With HSE06, we obtain for a free-standing 2D crystal of B3 Ga1 N2 P2 (uniaxially strained in-plane by +2%, normal to a shortest lattice vector) a theoretical VBM–CBM gap of 2.54 eV.

Calculations on Ge1 Si3 Sn1 (C2/m) with r2SCAN yield a directional harmonic mean hole mass ⟨1/mh*⟩⁻¹ of 0.155 m₀.

With r2SCAN, we obtain for In6AlP3As4 (R3m) a formation energy of -0.15 eV/atom.

With PET-OMat-S (machine-learned potential), we obtain for Ni1 Sn5 U1 (P4/mmm) a lowest q = 0 optical phonon frequency ν_opt (minus sign if imaginary) of 45.97 cm^-1.

Calculations on CuO (Cmce) (+0.5% uniaxial strain along [100]) with r2SCAN yield a theoretical VBM–CBM gap of 0.00 eV.

Calculations on Cd5 Hg3 Se6 Te2 (R3m) ([1-100] axis strained uniaxially by -0.75%) with PBEsol yield an average volume per atom of 29.8 Å³ per atom.

With PBEsol, we obtain for Ir1 Mn1 Ru1 Ti1 (F-43m) a magnetization M of 1.00 μB per atom.

With MACE-MPA-0 (machine-learned potential), we obtain for FePd5Sb (P4/mmm) a c44 of 73.57 GPa, a ν_VRH of 0.329, a longitudinal sound velocity vl (polycrystalline) of 4.540 km s⁻¹, a polycrystalline transverse sound velocity of 2.293 km s⁻¹ and a θD from the mean sound velocity of 298.9 K.

Calculations on At1 La3 O4 (P4/mmm) with PBEsol yield a median optical transition energy of 6.711 eV.

With PET-OMat-S (machine-learned potential), we obtain for Fe7Mo6 (R-3m) an average volume per atom of 12.8 Å³ per atom.

With PBEsol, we obtain for Ge7SSe5Te (R3m) (remark: doubtful: it relaxed to a cell whose proportions differ from the given one's by over 8%) a theoretical Eg^dir of 0.310 eV.

Calculations on Co1 Nb15 (Cmmm) with SevenNet-0 (machine-learned potential) yield a lowest q = 0 optical phonon frequency ν_opt (minus sign if imaginary) of 49.40 cm^-1.

With HSE06, we obtain for Hg1 Pb2 S2 Te1 (Cm) a theoretical VBM–CBM gap of 0.85 eV.

With TASK, we obtain for InSiGe2C3N (Pm) (on the lattice of GaSiGe2C3N) a directional harmonic mean hole mass ⟨1/mh*⟩⁻¹ of 0.567 m₀.

Calculations on Ac1 Bi2 Li2 Na1 (P-3m1) with PBEsol (remark: without LO-TO splitting) yield a top zone-centre optical mode of 320 cm^-1.

Calculations on Ni3 Si1 (Fm-3m) with HSE06 yield a density of electronic states g(E) within roughly 0.2 eV on either side of the Fermi level of 0.438 states/eV per atom and a mean Fermi velocity ⟨vF⟩ of 7.061 10⁵ m/s.

Calculations on a sheet of C3NH5Br with HSEsol yield a theoretical Eg^dir of 5.284 eV.

With EAM (force field), we obtain for Co1 Ni4 Pd1 (C2/m) a lowest q = 0 optical phonon frequency ν_opt (minus sign if imaginary) of 101.6 cm^-1.

Calculations on a free-standing 2D crystal of Bi2 Ge2 Se5 with PBEsol yield a theoretical VBM–CBM gap of 0.57 eV.

With r2SCAN, we obtain for CsCl-type PdAl (+1.6% (001) biaxial strain) (remark: doubtful: the k-mesh, or the interpolation on it, may be too coarse) an E_strain of 1.745 meV/atom and a mean in-plane stress σ∥ (positive = tensile) of 1.941 GPa.

Calculations on Sb4 Se3 Te3 (R-3m) with HSE06+D3(BJ) yield a theoretical VBM–CBM gap of 0.21 eV. Experiment gives Sb2Se1.5Te1.5 (alloy) an optical gap of 0.09 eV (optical properties).

With HSE06, we obtain for C32H16B2Co2O8 (P-1) ([100] axis strained uniaxially by +2.4%) a theoretical Eg^dir of 2.735 eV.

With r2SCAN, we obtain for Ba2Fe2OSe2Br2 (I4/mmm) a density of 5.644 g/cc, an average nearest-neighbor distance of 2.744 Å, a lattice parameter a of 4.456 Å, a c lattice constant of 21.34 Å and a mean Br-site bond distance (CN = 8) of 3.167 Å.

Calculations on wurtzite ZnS (P63mc) with LDA yield a theoretical Eg^dir of 2.227 eV. Measurements on it find a band gap of 3.91 eV (2H, 2 K, gap at Gamma).